Computed values

## Ru(0001) bonded to polar orthorhombic hafnia-type ZrO2(210)
r²SCAN+rVV10 results
interface distance d_int: 1.80 angstrom

## Cu(111) bonded to HfSiO4(101)
r²SCAN+rVV10 results
interface distance d_int: 2.29 angstrom

## Os(0001) bonded to PbO(001)
r²SCAN+rVV10 results
interface distance d_int: 2.57 angstrom

## Rh(111) bonded to TaN-terminated Ta2N(10−11)
r²SCAN+rVV10 results
interface distance d_int: 1.96 angstrom

## Ni(001) bonded to KBr(110)
r²SCAN+rVV10 results
interface distance d_int: 2.29 angstrom

## TiN(001) on ZrO2(100) (polar orthorhombic hafnia structure)
r²SCAN+rVV10 results
interface distance d_int: 1.88 angstrom

## Sc(0001) on YB6(111) (calcium hexaboride structure)
r²SCAN+rVV10 results
interface distance d_int: 1.66 angstrom

## TiN(001) on Ta3N5(110) (pseudobrookite structure)
r²SCAN+rVV10 results
interface distance d_int: 2.03 angstrom

## Ta(110) bonded to AlN(10−10)
r²SCAN+rVV10 results
interface distance d_int: 2.20 angstrom

## Cu(111) on Na2O(111) (antifluorite structure)
r²SCAN+rVV10 results
interface distance d_int: 2.82 angstrom

## Ir(001) bonded to NaTaO3(120)
r²SCAN+rVV10 results
interface distance d_int: 1.46 angstrom

## Os(0001) bonded to ReO3(110)
r²SCAN+rVV10 results
interface distance d_int: 2.01 angstrom

## Cu(111) bonded to 4H-type SiC(11−20)
r²SCAN+rVV10 results
interface distance d_int: 1.84 angstrom

## In(101) bonded to baddeleyite-type ZrO2(111)
r²SCAN+rVV10 results
interface distance d_int: 2.23 angstrom

## Pt(001) on ZnTiO3(0001) (ilmenite structure)
r²SCAN+rVV10 results
interface distance d_int: 1.92 angstrom

## In(101) bonded to BaF2(110)
r²SCAN+rVV10 results
interface distance d_int: 2.90 angstrom

## Cr(110) bonded to YF3(001)
r²SCAN+rVV10 results
interface distance d_int: 1.57 angstrom

## CuAu(101) bonded to Cu2O(111)
r²SCAN+rVV10 results
interface distance d_int: 1.91 angstrom

## Sb(0001) bonded to Ti2N(111)
r²SCAN+rVV10 results
interface distance d_int: 2.23 angstrom

## Cd(0001) bonded to SrSnO3(001)
r²SCAN+rVV10 results
interface distance d_int: 2.33 angstrom

## Pd(001) bonded to corundum-type Al2O3(11−20)
r²SCAN+rVV10 results
interface distance d_int: 1.65 angstrom

## Ti(0001) on CaF2(110) (fluorite structure)
r²SCAN+rVV10 results
interface distance d_int: 2.21 angstrom

## Ag(111) bonded to CaSnO3(001)
r²SCAN+rVV10 results
interface distance d_int: 2.07 angstrom

## Sr(111) on SrHfO3(001) (orthorhombic perovskite structure)
r²SCAN+rVV10 results
interface distance d_int: 1.55 angstrom